HSE06 gives a silicon dopant on a hafnium site adjacent to a zirconium dopant on a hafnium site in o-HfO2 in No. 29 an association energy (positive means attraction) for (Si_{Hf}–Zr_{Hf})^{+1} formed from Si_{Hf}^{+1} + Zr_{Hf}^{0} of 0.02 eV, an association energy (positive means attraction) for (Si_{Hf}–Zr_{Hf})^{0} formed from Si_{Hf}^{0} + Zr_{Hf}^{0} of 0.02 eV, an association energy (positive means attraction) for (Si_{Hf}–Zr_{Hf})^{-1} formed from Si_{Hf}^{-1} + Zr_{Hf}^{0} of 0.03 eV and an association energy (positive means attraction) for (Si_{Hf}–Zr_{Hf})^{-2} formed from Si_{Hf}^{-2} + Zr_{Hf}^{0} of 0.04 eV.